DFT results

r²SCAN predicts that an In atom (bonded to 6 O; 2.59 Å from the defect) at interstitial H (charge -1; as a hydroxyl; nearest metals Ga at 2.4 Å, In at 2.6 Å, In at 2.6 Å, Zn at 3.0 Å and Ga at 3.2 Å) in a-InGaZnO₄ (cooling rate 270 K/ps) (remark: such values missed their lab check, which had only other elements; a learned potential made the glass; it may ionize in a larger cell; metals trap two of the electrons, and in HSE06 such forms are almost never as stable as charge +1; includes a lasting rearrangement of the glass) has a C_Q(¹¹⁵In) of -186 MHz and an electric-field-gradient (EFG) asymmetry η of 0.45.